Calculated properties

MoCl5 adsorbed on dried amorphous SiO2, with strained, exposed Si and 1.4 free OH per nm², coverage 0.69 per nm², reacted: split into MoCl4 (on O) and Cl (on Si), 1 Mo-Cl bond opened by r2SCAN+rVV10 (remark: this method missed its lab check; one small patch, and a learned potential made the glass; the surface is metastable, as it has a lower form; other products may be lower) -> energy of reactive adsorption from the gas phase, negative for exothermic adsorption -3.15 eV
CF2 adsorbed on Si(111), with one H on each top Si atom, coverage 0.87 per nm², reacted: CHF2 (with H from the surface, on Si) by HSE06-D3//r2SCAN+rVV10 (remark: not checked against measurements; other products may be lower) -> energy of reactive adsorption from the gas phase, negative for exothermic adsorption -2.75 eV